Calculated properties

formula, space group, theory, energy above the ground-state hull [meV/atom], cohesive energy [eV atom⁻¹], mass density [g/cm^3]
tetragonal BrCl2Na7O2, "I4/mmm, No. 139", DFT-r2SCAN, 11, 3.10, 2.46